| Formula | System | Functional | Remark | Result |
|---|---|---|---|---|
| antiparallel-stacked bilayer HfS2 (AbC CbA) | under 1 GPa of vertical compressive stress, atomic planes lettered upward, capitals mark anions | optB86b-vdW | not checked against measurements; sensitive to the choice of valence shells | ΔE (ΔH) relative to AbC AcB stacking 91.80 meV per unit cell; distance from the top atomic plane of the lower layer to the bottom atomic plane of the upper layer 3.344 Å |
| antiparallel bilayer of PtS2 with its upper layer shifted 5/12 of the cell's long diagonal from AbC CbA stacking | under a vertical pressure of 2 GPa, sites lettered from the bottom, anions in capitals, AbC AcB is at 1/3 | r2SCAN+rVV10 | not checked against measurements | ΔE (ΔH) relative to AbC AcB stacking 22.30 meV per unit cell; distance from the top atomic plane of the lower layer to the bottom atomic plane of the upper layer 2.748 Å; change in electrostatic potential from the bottom vacuum to the top vacuum 90.3 mV |
| antiparallel bilayer of HfSe2 with its upper layer shifted 5/12 of the cell's long diagonal from AbC CbA stacking | under a vertical pressure of 4 GPa, sites lettered from the bottom, anions in capitals, AbC AcB is at 1/3 | r2SCAN+rVV10 | not checked against measurements | ΔE (ΔH) relative to AbC AcB stacking 20.55 meV per unit cell; distance from the top atomic plane of the lower layer to the bottom atomic plane of the upper layer 2.854 Å; change in electrostatic potential from the bottom vacuum to the top vacuum 60.0 mV |
| antiparallel 2L PtSe2 at the AbC AcB → AbC BaC sliding midpoint | under 2 GPa of vertical compressive stress, atomic planes lettered upward, capitals mark anions | optB86b-vdW | not checked against measurements; sensitive to the choice of valence shells | ΔE (ΔH) relative to AbC AcB stacking 50.29 meV per unit cell; distance from the top atomic plane of the lower layer to the bottom atomic plane of the upper layer 2.723 Å |
| an antiparallel bilayer of ZrSe2 midway between AbC AcB and AbC BaC stacking | under a vertical pressure of 8 GPa, sites lettered from the bottom, anions in capitals | optB86b-vdW | not checked against measurements; sensitive to the choice of valence shells | ΔE (ΔH) relative to AbC AcB stacking 59.45 meV per unit cell; distance from the top atomic plane of the lower layer to the bottom atomic plane of the upper layer 2.609 Å |
| antiparallel 2L SnS2 at the AbC AcB → AbC BaC sliding midpoint | under 1 GPa of vertical compressive stress, atomic planes lettered upward, capitals mark anions | LDA | not checked against measurements | ΔE (ΔH) relative to AbC AcB stacking 33.49 meV per unit cell; distance from the top atomic plane of the lower layer to the bottom atomic plane of the upper layer 2.787 Å |